DFT-r2SCAN run on Ag2S3 in Fdd2, No. 43 finished: binding energy of a hydrogen-like donor = 145.6 meV, orbital radius of a hydrogen-like donor = 5.8 Å, static permittivity that screens a point charge = 8.6
r2SCAN+rVV10 run on HgBeSe2 in I-42d, No. 122 finished: binding energy of a hydrogen-like donor = 9.8 meV, orbital radius of a hydrogen-like donor = 48.8 Å, static permittivity that screens a point charge = 14.9
DFT-r2SCAN run on chalcopyrite CuAlS2 in I-42d, No. 122 finished: binding energy of a hydrogen-like donor = 99.7 meV, orbital radius of a hydrogen-like donor = 9.0 Å, static permittivity that screens a point charge = 7.9
r2SCAN+rVV10 run on Ag2GaAlSe4 in I-4 finished: binding energy of a hydrogen-like donor = 22.1 meV, orbital radius of a hydrogen-like donor = 34.9 Å, static permittivity that screens a point charge = 9.3
DFT-r2SCAN run on zinc-blende ZnSe in F-43m finished: binding energy of a hydrogen-like donor = 20.3 meV, orbital radius of a hydrogen-like donor = 37.5 Å, static permittivity that screens a point charge = 9.5
DFT-r2SCAN run on beta-NaFeO2-type ZnGeN2 finished: binding energy of a hydrogen-like donor = 28.5 meV, orbital radius of a hydrogen-like donor = 25.0 Å, static permittivity that screens a point charge = 10.1
DFT-r2SCAN run on CuPt-ordered GaAs0.5P0.5 in R3m, No. 160 finished: binding energy of a hydrogen-like donor = 12.6 meV, orbital radius of a hydrogen-like donor = 46.2 Å, static permittivity that screens a point charge = 12.3
r2SCAN+rVV10 run on K2AuSb in Cmcm, No. 63 finished: binding energy of a hydrogen-like donor = 49.2 meV, orbital radius of a hydrogen-like donor = 13.0 Å, static permittivity that screens a point charge = 11.5
r2SCAN+rVV10 run on Cu3TaTe4 in P-43m finished: binding energy of a hydrogen-like donor = 175.7 meV, orbital radius of a hydrogen-like donor = 4.4 Å, static permittivity that screens a point charge = 9.2
DFT-r2SCAN run on ordered In0.75Al0.25N in Pmn21, No. 31 finished: binding energy of a hydrogen-like donor = 13.5 meV, orbital radius of a hydrogen-like donor = 46.8 Å, static permittivity that screens a point charge = 11.4
DFT-r2SCAN run on HgZn2Se3 in Cc, No. 9 finished: binding energy of a hydrogen-like donor = 6.4 meV, orbital radius of a hydrogen-like donor = 84.7 Å, static permittivity that screens a point charge = 13.3
r2SCAN+rVV10 run on sulvanite-type Cu3NbTe4 finished: binding energy of a hydrogen-like donor = 152.3 meV, orbital radius of a hydrogen-like donor = 4.8 Å, static permittivity that screens a point charge = 9.8